{"formula": "Co-Ag-Ru-Al compound Co₆AgRu₂Al₆", "sg": "Fmmm, no. 69", "xc": "PET-OMat-S (machine-learned potential)", "Voigt–Reuss–Hill shear modulus [GPa]": 85.01, "Young's modulus E in the Hill approximation [GPa]": 217.1, "polycrystalline Poisson's ratio ν (Hill average)": 0.277, "longitudinal wave speed c_L in a polycrystal [km s⁻¹]": 6.184, "isotropic aggregate V_S [km s⁻¹]": 3.436, "Debye temperature from elastic constants [K]": 488.4}
{"formula": "ZnCd₂S₂Te", "sg": "P3m1, no. 156", "xc": "LDA", "Voigt–Reuss–Hill shear modulus [GPa]": 18.01, "Young's modulus E in the Hill approximation [GPa]": 49.70, "elastic modulus C11 [GPa]": 94.27, "elastic modulus C12 [GPa]": 53.92, "elastic modulus C13 [GPa]": 51.44, "elastic modulus C33 [GPa]": 121.9}
{"formula": "Ba3SrTi4O10", "sg": "I4/mmm", "xc": "PBEsol+DMFT", "calculated VBM–CBM gap [eV]": 0.0}
{"formula": "Ta-Ni compound Ta₃Ni", "sg": "Pm3̄n, no. 223", "case": "on the lattice of Ta3Pd", "xc": "EAM (force field)", "Voigt–Reuss–Hill shear modulus [GPa]": 39.45, "Young's modulus E in the Hill approximation [GPa]": 106.2, "elastic modulus C11 [GPa]": 216.7, "elastic modulus C12 [GPa]": 64.90, "elastic modulus C44 [GPa]": 24.63, "polycrystalline Poisson's ratio ν (Hill average)": 0.347}